Computed values

At the DFT-PBE level, YSc2InN4 in #119 (remark: doubtful) shows a harmonic average of the effective mass of holes over crystal directions of 0.406 m₀. At the DFT-PBE level, GeSi5N8 in I-4 (+1% biaxial strain in the (110) plane) (remark: doubtful) shows a harmonic average of the effective mass of holes over crystal directions of 1.305 m₀ and a strain energy of 3.093 meV atom⁻¹.